Calculated properties

OH-terminated amorphous MoO₃ (4.1 groups/nm², a model for natively oxidized Mo) relative to OH-terminated amorphous SiO₂ (4.1 groups/nm²), initial uptake of MoCl5 after the inhibitor trimethoxy(propyl)silane (100 Pa; a layer with a one-molecule gap in each cell wherever it stays), p_precursor = 10 Pa by transition-state theory on rev-vdW-DF2//r2SCAN+rVV10 (no better than guessing on published processes) (remark: this method missed its lab check on sticking probabilities; first steps on ideal surfaces, not a film's selectivity; one patch of a glass that a learned potential made; the limits are for a further step that takes 1 s or no time; the slab has a lower form; this approach missed its lab check on selectivity; uptake on SiO2 may be too low; uptake on oxidised Mo is rough) → lower limit of log10 of the uptake rate on oxidized Mo over that on SiO₂ at 250 °C -1.5, lower limit of log10 of the uptake rate on oxidized Mo over that on SiO₂ at 400 °C -1.1, lower limit of log10 of the uptake rate on oxidized Mo over that on SiO₂ at 550 °C -0.9, upper end of the estimated range of log10 of the oxidized Mo to SiO₂ uptake rate ratio at 250 °C 1.9, upper end of the estimated range of log10 of the oxidized Mo to SiO₂ uptake rate ratio at 400 °C 2.2, upper end of the estimated range of log10 of the oxidized Mo to SiO₂ uptake rate ratio at 550 °C 2.0